{"formula": "non-crystalline MoO₃ bearing 4.1 surface OH per nm² as a stand-in for the native oxide of Mo metal in comparison with non-crystalline SiO₂ bearing 4.1 surface OH per nm²", "case": "initial uptake of bis(cyclopentadienyl)ruthenium with no inhibitor, precursor pressure at the surface 10 Pa", "xc": "transition-state theory on HSE06-D3(BJ)//r²SCAN+rVV10 (no better than guessing on published processes)", "remark": "r2SCAN+rVV10 missed its lab check on sticking probabilities; first steps on ideal surfaces, not a film's selectivity; one patch of a glass that a learned potential made; the slab has a lower form; this approach missed its lab check on selectivity; uptake on oxidised Mo is rough", "log₁₀ of the uptake selectivity ratio, oxidized Mo over SiO₂, at 350 °C": 3.2}